With PBEsol ΔSCF on r²SCAN geometries, we obtain for an interstitial nitrogen atom (N(i)) in alpha-quartz SiO2 in P3221 (charge +1, atom: Si with 3 O at 1.58 to 1.59 Å and 1 N at 1.88 Å, 1.9 Å from the defect) (remark: such values missed their lab check; the frozen core may make Si's shifts 10 to 20% too large) a Si 2p XPS chemical shift relative to the defect-free host of 1.13 eV.
With ωB97M-V//ωB97X-D3(BJ), we obtain for the gas-phase ion-pair formation e⁻ + GaH3(CO) → GaH2(CO)⁺ + H⁻ + e⁻ (remark: not checked against measurements) a thermochemical threshold at 0 K of 9.18 eV.
With B2GP-PLYP-D3(BJ)//ωB97X-D3(BJ), we obtain for the gas-phase dissociative ionization e⁻ + TiF2(NMe2) → TiF2 + NMe2⁺ + 2 e⁻ (remark: not checked against measurements; a ground state's spin is unsure; the ion is taken intact, though it has a lower isomer) a thermochemical threshold at 0 K of 12.52 eV.
With HSE06 on r²SCAN geometries, we obtain for an O atom (bonded to 1 In and 2 Ga; 2.52 Å from the defect) at interstitial H (charge +1; as a hydroxyl; nearest metals Ga at 2.7 Å, In at 2.8 Å, In at 2.8 Å, In at 2.8 Å and Zn at 2.9 Å) in amorphous mixed oxide of indium, gallium and zinc in the atomic proportions 3:1:2 (remark: such values missed their lab check; a learned potential made the glass; includes a lasting rearrangement of the glass) a C_Q (e²qQ/h) of ¹⁷O of 4.55 MHz.
With r²SCAN, we obtain for F on O's site in amorphous Ga2O3 (at an O site originally bonded to Ga at 1.86 Å, Ga at 1.86 Å, Ga at 1.91 Å) (remark: a learned potential made the glass; not checked against measurements; one site in one model; includes a lasting rearrangement of the glass) a transition level ε(-1/+1) measured down from the CBM of 0.13 eV.
With r²SCAN on r²SCAN+rVV10 geometries, we obtain for a C atom (bonded to O and 3 C; one of 4 alike) of gaseous tetrakis(tert-butoxo)zirconium (Zr(OtBu)4) (isolated molecule) a Bader atomic charge q(C) in the electronic ground state of 0.61 e and a Bader charge of C with the core hole (hole charge included) of -0.51 e.
Calculations on the reaction CH3* + H* → CH4(g) (recombinative desorption) at the two atoms of one dimer (Si-CH3 and Si-H) on Si(001) 2x1 (rest of the surface covered with Cl) (in-plane supercell area of 2.36 nm²) with transition-state theory on HSE06-D3(BJ)//r²SCAN+rVV10 with a CCSD(T) cluster correction (remark: r2SCAN+rVV10 missed its lab check on barriers; the reference surface relaxed to a lower form) yield a decadic logarithm of the unimolecular rate constant in s⁻¹ for barrier crossing at 400 °C of -8.7, a decadic logarithm of the unimolecular rate constant in s⁻¹ for barrier crossing at 600 °C of -3.5, a decadic logarithm of the unimolecular rate constant in s⁻¹ for barrier crossing at 800 °C of -0.2 and a decadic logarithm of the unimolecular rate constant in s⁻¹ for barrier crossing at 1000 °C of 2.0.
With r²SCAN, we obtain for the hydrogen-vacancy pair (H(i)–v(O)) in Ga1 In1 O4 Zn1 in P2/m (Ga and Zn ordered in rows, charge +1, Cs symmetry, local vibrational mode: the 3rd highest of 3) a harmonic vibrational wavenumber of 842 1/cm and an ω_harm (84-site cell, 1 k-point) of 864 1/cm.
With optB88-vdW//rev-vdW-DF2, we obtain for the surface dissociation step AlHCl* + * → AlH* + Cl* on Al/Sc-terminated Al3Sc(111) (remark: this method puts whole depositions too far uphill) a ΔE_rxn (species adsorbed separately) of 0.06 eV.
Calculations on AlH2Cl adsorbed on Al/Ni-terminated NiAl(110) with rev-vdW-DF2 yield a shortest Al-Ni distance (adsorbate Al, surface Ni) of 2.40 Å, a shortest Al-Al bond length at the adsorbate/surface interface of 2.63 Å, a shortest H-Ni distance (adsorbate H, surface Ni) of 1.56 Å, a shortest H-Al distance (adsorbate H, surface Al) of 1.77 Å, an intra-adsorbate Al–Cl bond length of 2.11 Å and a longest intra-adsorbate Al-H bond length of 1.86 Å.
Calculations on the electron-induced heterolytic dissociation InCl3(PH3) → InCl3⁻ + PH3⁺ in the gas phase with r²SCAN-D4//ωB97X-D3(BJ) (remark: not checked against measurements) yield a thermochemical threshold at 0 K of 7.86 eV.
With ωB97X-D3(BJ), we obtain for the gas-phase TaF5 + AlH3 ligand-exchange product complex before dissociation into TaHF4 and AlH2F (in the singlet electronic state) a r(Al–F) for the bond made in the reaction of 1.82 Å and an Al-F Mayer bond order (bond formed by the reaction) of 0.59.